Computed values

We ran PBE on a Cu substitutional on Mg (CuMg) (site 1 of 2) in rhombohedral GeMg2O6Ti [R3] (1 in 8) (remark: doubtful) and found that its net spin moment of the cell is 0.999 μB and its largest spin moment on one atom is 0.609 μB.
We ran PBE on cubic H6KRb2Sc [Fm-3m] and found that its energy of formation is -0.28 eV/atom.